Q: What does DFT (LDA) give for the (10-11) surface of AlB2-type MgB2 (P6/mmm) (12.7 Å film) (remark: doubtful: it includes the strain energy of another functional's geometry)?
A: The E_surf is 2.24 J/m2.